Task: estimate the r²SCAN+rVV10 result for cubic zinc-blende Al0.67Sc0.33N with 16.7% of the cations substituted by In (unstressed, disorder represented by a single Al24Sc16In8N48 quasirandom cell).
Answer: average QTAIM atomic charge of Al 2.48 e, average QTAIM atomic charge of Sc 1.87 e, average QTAIM atomic charge of In 1.48 e and average QTAIM atomic charge of N -2.11 e

Q: What does rev-vdW-DF2 give for CH2CHCHCH2* → CH2CHCHCH* + H* on Ru(10-15)?
A: The r(C···H) of the scissile bond in the transition structure is 1.61 angstrom, the TS imaginary mode frequency with a frozen slab (absolute value) is 838 cm-1, the q_ads(TS), net Bader charge is -0.48 e and the ΔE_ZPE‡ for the forward reaction is -0.14 eV.

Task: estimate the ωB97M-V//PBE0-D3(BJ) result for gaseous Mo(thd)3 (thd: 2,2,6,6-tetramethyl-3,5-heptanedionato).
Answer: broken-symmetry doublet–quartet energy difference, E(BS doublet) − E(quartet) 75.6 kJ/mol

Q: What does CCSD(T)//ωB97X-D3(BJ) give for the gas-phase dissociative ionization e⁻ + LaH(vinyl)2 → La(vinyl)2⁺ + H + 2 e⁻ (remark: not checked against measurements)?
A: The thermochemical onset at 0 K is 7.77 eV.